Computed values

Sc<sub>3</sub>Mg<sub>3</sub>Pd<sub>2</sub> [P-62m] was studied in DFT-r2SCAN, where its shear modulus equals 21 GPa and its Young's modulus equals 59 GPa.
The point defect Ge<sub>As</sub> in realgar (tetraarsenic tetrasulfide) [P2<sub>1</sub>/c] was studied in the study of a defect (r2SCAN+rVV10, along one configuration coordinate), where its width of the defect's emission band at half its height, at 300 K equals 0.24 eV and its defect's Huang-Rhys factor equals 8.0.
Within r2SCAN+rVV10, the neutral point defect V<sub>Cu</sub> in Cu<sub>2</sub>CdSnTe<sub>2</sub>S<sub>2</sub> [C2] (Cu-rich) is found to have a formation energy of 0.38 eV.
Tl2SnSb [P4mm] was studied in DFT-r2SCAN, where its bulk modulus equals 28 GPa.
Within r2SCAN+rVV10, Ag<sub>8</sub>Cd<sub>4</sub>CoSn<sub>3</sub>Se<sub>12</sub>S<sub>4</sub> [Cm] is found to have a formation energy of -0.35 eV per atom.
The (10-14) surface of Ge2TeSe [R-3m] was studied in the study of adsorption in HSE06+D4 (starting from r2SCAN+rVV10's structures), where its adsorption energy of S by HSE06+D4 equals 0.38 eV.
A (21-30) slab of PtTl [P6<sub>3</sub>/mmc] was studied in DFT-r2SCAN, where its surface energy equals 0.83 J/m².
Within r2SCAN+rVV10, Bi<sub>4</sub>SeS<sub>5</sub> [P2<sub>1</sub>/m] is found to have a bulk modulus of 36 GPa.
Eu<sub>4</sub>Bi<sub>2</sub>O [I4/mmm] was studied in DFT-r2SCAN, where its elongation of the equilibrium shape equals 1, its flatness of the equilibrium shape equals 1.56, its share of the equilibrium shape on its main form of face equals 38 %, its mean surface energy of the equilibrium shape equals 0.59 J/m², its formation energy of a 5 nm particle equals -1.543 eV per atom and its sphericity of the equilibrium shape equals 0.89.
A (10-11) slab of NaLa<sub>12</sub>Ag<sub>3</sub>Ge<sub>4</sub>S<sub>28</sub> [P3] was studied in DFT-r2SCAN (remark: may be polar), where its surface energy equals 0.74 J/m².
rock-salt CaO [Fm-3m] was studied in DFT-r2SCAN, where its formation energy equals -3.22 eV per atom. In the lab, CaO (Fm-3m) shows a formation enthalpy of -635.09 kJ/mol, or -3.2911 eV/atom (lime, 298 K, calorimetry).
CuCdVO<sub>4</sub> [Cmcm] was studied in DFT-HSE06, where its computed least direct gap equals 2.43 eV.